strontium scandium hafnium arsenide (Sr2ScHfAs4) (space group P2/m, #10) was studied in r2SCAN+rVV10, where its average volume per atom equals 25 Å^3/atom.
AlGa2Ir2NiZr3 (space group Amm2, #38) was studied in DFT (r2SCAN), where its average volume per atom equals 17 Å^3/atom.
niobium antimonide (Nb5Sb) (space group Cmmm, #65) was studied in DFT (r2SCAN), where its average volume per atom equals 18 Å^3/atom.
Within r2SCAN+rVV10, Cs3LaP2S8 (space group P21, #4) is found to have an average volume per atom of 29 Å^3/atom.
B2H8RbTl (space group R-3m, #166) was studied in DFT (r2SCAN), where its average volume per atom equals 13 Å^3/atom.
Within r2SCAN+rVV10, As2Sb (space group C2/m, #12) is found to have an average volume per atom of 27 Å^3/atom.
Within DFT (r2SCAN), ScRh3C (space group Pm-3m) is found to have an average volume per atom of 13 Å^3/atom.
Within DFT (r2SCAN), Ca2InSn5 (space group Pbam) is found to have an average volume per atom of 26 Å^3/atom.
CSc6Se3 (space group P21/c, #14) was studied in DFT (r2SCAN), where its average volume per atom equals 19 Å^3/atom.
intermetallic LaAg2Zn2 (space group I4/mmm, #139) was studied in DFT (r2SCAN), where its average volume per atom equals 21 Å^3/atom.
Within DFT (r2SCAN), yttrium zinc telluride (Y7Zn2Te2) (space group Imm2, #44) is found to have an average volume per atom of 28 Å^3/atom.
Within r2SCAN+rVV10, barium yttrium telluride (Ba3YTe4) (space group P2/c, #13) is found to have an average volume per atom of 39 Å^3/atom.
uranium plutonium fluoride (UPu2F8) (space group C2/m, #12) was studied in r2SCAN+U, where its average volume per atom equals 18 Å^3/atom.
Within r2SCAN+rVV10, Cl6H2Te (space group C2/c, #15) is found to have an average volume per atom of 24 Å^3/atom.
Within r2SCAN+rVV10, thallium calcium iodide (Tl2Ca3I8) (space group C2/m, #12) is found to have an average volume per atom of 44 Å^3/atom.
Within r2SCAN+U, strontium calcium vanadium oxide (Sr3CaV4O12) (space group P2/m, #10) is found to have an average volume per atom of 11 Å^3/atom.